DFT results

Mg1 Pd4 Sb3 Sr2 (space group P-4m2) / r²SCAN+SOC (remark: doubtful: it includes the strain energy of another functional's geometry) / formation energy -0.9 eV/atom
(110) Al1 Ti3 Zn1 surface (space group Cmcm), film thickness 7.6 Å / LDA / density of states within about 0.2 eV of the Fermi level 1.194 states/eV per atom
(11-20) H1 Na1 S1 surface (space group R3m), film thickness 19.9 Å / HSE06 / distance between the film's outermost nuclei 19.07 Å / shortest distance between two atoms 1.345 Å
Pt3 S1 Se2 Te3 (space group Cm), nanosheet, 1 ML / rVV10 / formation energy -0.2 eV/atom
PtSbTe (space group P213) / r²SCAN+SOC (remark: doubtful: it includes the strain energy of another functional's geometry) / formation energy -0.4 eV/atom
Ge10 Si1 Sn1 (space group P3m1), neutral vacant Ge site (site 3 of 10), cell size N_atoms = 48 / PBEsol / calculated gap between filled and empty levels 0.000 eV
AgBiW2O8 (space group C2/m), neutral Bi interstitial, 24-atom cell / HSE06 / calculated widest gap near the Fermi level 2.156 eV / calculated gap between filled and empty levels 0.000 eV
(110) Al1 Ce2 Ru2 surface (space group Cmce), film thickness 10.1 Å / HSE06 (remark: doubtful: the cells may differ in a second way, such as a distortion that only some of them made, so their differences needn't come from the stated change) / density of states within about 0.2 eV of the Fermi level 0.632 states/eV per atom
BeCd3S4 (space group I-42m), (100) surface, 5.6 Å film / HSE06 / electron affinity 5.0 eV
Al5 Nb1 Ni2 (space group I4/mmm) / r2SCAN / density of states within about 0.2 eV of the Fermi level 0.264 states/eV per atom
monoclinic NiWO₄, Sb atom occupying a Ni lattice site, sublattice concentration 1/4 / PBEsol (remark: not the ground state) / substitution energy 0.2 eV
(110) Fe1 Ti2 surface (space group I4/mmm), film thickness 10.4 Å / HSE12 / density of states within about 0.2 eV of the Fermi level 0.325 states/eV per atom
Mg4 Se1 Te3 (space group R3m), As atom occupying a Se lattice site, sublattice concentration 1/4 / HSE06 / calculated widest gap near the Fermi level 1.818 eV / calculated gap between filled and empty levels 0.814 eV / net spin moment of the cell 1 μB / largest spin moment on one atom 0.317 μB
(010) Ag1 Bi2 F1 S3 surface (space group P2₁/m), film thickness 3.9 Å / HSEsol+SOC / calculated band gap 2.3 eV
CsBC4N4 (space group C2/c), Cd substituting for B, 1 in 4 / HSE06 (remark: doubtful: the cell isn't fully relaxed) / calculated widest gap near the Fermi level 5.491 eV / calculated gap between filled and empty levels 1.361 eV / net spin moment of the cell 1 μB / largest spin moment on one atom 0.131 μB
Ir1 Pt1 Zr4 (space group P4/mcc), neutral Pt self-interstitial, cell size N_atoms = 24 / r²SCAN+SOC (remark: doubtful: the average over energy may be far from the value at the Fermi level itself, and can even change the other way) / density of states within about 0.4 eV of the Fermi level 0.954 states/eV per atom
2H-WS₂, Mn atom occupying a W lattice site, sublattice concentration 1/8 / r²SCAN+rVV10 / substitution energy 2.0 eV
(11-20) In1 N1 Ti2 surface (space group R-3m), film thickness 9.2 Å / HSE06 (remark: doubtful: it includes the strain energy of another functional's geometry) / surface energy 1.7 J/m2
(100) Ge3 Rh5 surface (space group Pbam), film thickness 8.1 Å / SevenNet-0 (machine-learned potential) / surface energy 1.5 J/m2
Al1 Cu4 In5 Ni4 (space group Amm2) / r²SCAN+rVV10 (remark: doubtful: it includes the strain energy of another functional's geometry) / formation energy -0.1 eV/atom
HgZn4S4Se (space group Imm2), (100) surface, 5.8 Å film / PBEsol / ionization energy 5.6 eV
Ni4 Rh3, film, in (001) orientation,, roughly 12 Å in thickness, a {100} face of the cubic parent, outermost rhodium substituted with cobalt / LDA / density of states within about 0.2 eV of the Fermi level 1.628 states/eV per atom / spin polarisation near the Fermi level -54.60 % / largest spin moment on one atom 1.833 μB
Mn1 Pt1 Se4 (space group C2/m), vanadium atom occupying a Mn lattice site, sublattice concentration 1/6 / HSE06 (remark: not the ground state; doubtful: the moment doesn't fit the electron count, so bands are partly filled on this k-mesh) / calculated gap between filled and empty levels 0.000 eV / net spin moment of the cell 16.75 μB / largest spin moment on one atom 3.790 μB
(001) Cu5 Pt2 surface (space group C2/c), film thickness 10.2 Å / r2SCAN (remark: doubtful) / density of states within about 0.2 eV of the Fermi level 0.387 states/eV per atom
Ag3 Au2 (space group C2/m) / PET-OMAD-S (machine-learned potential) / formation energy 0.0 eV/atom
(001) Cu1 P2 surface (space group P2₁/c), film thickness 10.3 Å / r2SCAN / work function 5.4 eV
BaYNO (space group Pca21), (100) surface, 10.7 Å film / mBEEF / calculated band gap 1.4 eV
(110) Mo1 Nb2 Ni1 surface (space group P4/mmm), film thickness 4.5 Å / r2SCAN / surface energy 2.3 J/m2
Ni1 Pt1 V6 (space group Pm-3), neutral Ni on the Pt site, pure-element reservoirs, 32-atom supercell / PBEsol / formation energy 1.2 eV
Cu2 Ga2 Se1 Te3 (space group Cm) / N12 (remark: doubtful: it includes the strain energy of another functional's geometry) / formation energy -0.3 eV/atom
(001) Ni1 O3 Si1 surface (space group C2/c), film thickness 7.3 Å / HSE06 (remark: doubtful: the cells may differ in a second way, such as a distortion that only some of them made, so their differences needn't come from the stated change) / surface energy 1.3 J/m2
N6 Zn1 (space group C2) / r²SCAN+D3(BJ)-ATM (remark: doubtful: it includes the strain energy of another functional's geometry) / formation energy 0.4 eV/atom; vs measured: N6 Zn1 (phase not stated): formation enthalpy = 52 kcal/mol, or 0.322 eV/atom (298.15 K)